We ran GGA-PBEsol on Cs₃BO₃ [P6₃/m, #176] and found that its elastic constant C13 is 5.25 GPa, its elastic constant C33 is 20.10 GPa, its elastic constant C44 is 3.99 GPa, its Voigt-Reuss-Hill Poisson ratio ν_VRH is 0.310, its longitudinal sound velocity vl (polycrystalline) is 2.077 km s⁻¹ and its speed of sound (shear waves, polycrystal) is 1.089 km s⁻¹.
We ran WC on Hf₂GeN [P6₃/mmc, #194] and found that its density of electronic states g(E) within roughly 0.2 eV on either side of the Fermi level is 0.361 states/eV per atom.
We ran GGA-PBEsol on ThCr2Si2-type BaRu₂As₂ [I4/mmm, #139] (remark: without LO-TO splitting) and found that its highest optical phonon frequency at Γ is 283 1/cm.
We ran r²SCAN on MoTaNb₂W₄ [C2/m, #12] and found that its density of electronic states g(E) within roughly 0.2 eV on either side of the Fermi level is 0.472 states/eV per atom.